Mg2As2O7 (P21/c) by r2SCAN meta-GGA => density 3.99 g/cm³, energy above competing phases 5 meV/atom, cohesive energy 4.68 eV/atom; vs experimental value: Mg2As2O7 (thortveitite type, C2/m): density 4.004 g/cm³ (X-ray density)
InGa$_{2}$Sb$_{2}$As (Cmc2$_{1}$, no. 36) by r²SCAN+rVV10 => bulk modulus 57 GPa
Zn$_{3}$Be$_{4}$O$_{7}$ (P6$_{3}$, no. 173) by DD-RSH-CAM with spin-orbit coupling => theoretical band gap 6.88 eV
PrNi$_{4}$B (P6/mmm, no. 191) by r2SCAN meta-GGA => volume 12.8 Å³ per atom
CuInZrSe$_{2}$S (Cmcm, no. 63) by r²SCAN+rVV10 => magnetic moment 0.00 μB per atom
gallium oxide (Ga$_{2}$O$_{3}$) (Pnma, no. 62) by HSE06 hybrid DFT => theoretical band gap 4.27 eV; vs experimental value: Ga2O3 (β, C2/m): band gap 4.6 eV
FeRh$_{3}$Zn$_{2}$(0001) (P$\bar{3}$m1, no. 164) by r2SCAN meta-GGA => surface energy 2.22 J/m²
Ba$_{11}$As$_{4}$Se$_{5}$ (P1, no. 1) by r2SCAN meta-GGA => density 5.05 g/cm³, cohesive energy 4.14 eV/atom
Cs$_{3}$Ga$_{2}$AlTe$_{6}$ (C2/c, no. 15) by r²SCAN+rVV10 => elongation of the equilibrium shape 2.31, flatness of the equilibrium shape 1.06, share of the equilibrium shape on its main form of face 36 %, mean surface energy of the equilibrium shape 0.21 J/m², formation energy of a 5 nm particle -0.834 eV per atom, sphericity of the equilibrium shape 0.84
CsYTe$_{4}$ (P4/mcc, no. 124) by r²SCAN+rVV10 => formation energy -1.11 eV per atom
V2O5 (Pnnm) by r²SCAN+U => shear modulus 31 GPa, Young's modulus 77 GPa
C-type lutetium pyrosilicate by DD-r²SCANH with spin-orbit coupling => excess of the least direct gap over the band gap by DD-r2SCANH 0.00 eV
YBiO$_{3}$(11$\bar{2}$0) (R3c, no. 161) by r2SCAN meta-GGA (remark: perhaps lowered by a distortion) => surface energy 0.88 J/m²
MgPt$_{4}$Sn$_{7}$ (I$\bar{4}$2m, no. 121) by DFT (PBEsol) => formation energy -0.54 eV per atom
LaIn$_{3}$(BO$_{3}$)$_{4}$ (R$\bar{3}$, no. 148) by HSE06 hybrid DFT => magnetic moment 0.00 μB per atom
tungsten pentoxide (W$_{2}$O$_{5}$) (C2/c, no. 15), (20$\bar{1}$) face by r2SCAN meta-GGA => surface energy 1.18 J/m²